Calculated properties

formula & case & method & remark & O K-edge absorption onset at a cross section of 0.25 Mb [eV] & O K-edge absorption centroid position in the 528–548 eV window [eV] & position of the 1st of 3 absorption peaks at the O K edge [eV] & O K-edge absorption peak energy (2nd of 3 peaks) [eV] & O K-edge XAS peak energy E_peak (3rd of 3) [eV] \\
\hline
amorphous InGaZnO4 (cooled at 270 K/ps) & O atom (neighbours Zn at 1.89 Å (which has 4 O), Zn at 1.95 Å (5 O), In at 2.02 Å (5 O); 3.09 Å from the defect) at an O vacancy (charge +2; the missing O was bonded to 1 In, 1 Ga and 2 Zn; nearest metals In at 2.4 Å, Zn at 2.4 Å, Ga at 2.6 Å, Zn at 3.0 Å and Zn at 3.2 Å), 1 eV broadening, energy scale calibrated to ZnO's measured peak & r2SCAN with a full core hole & such values missed their lab check; a learned potential made the glass & 531.05 & 538.46 & 533.8 & 536.6 & 541.6 \\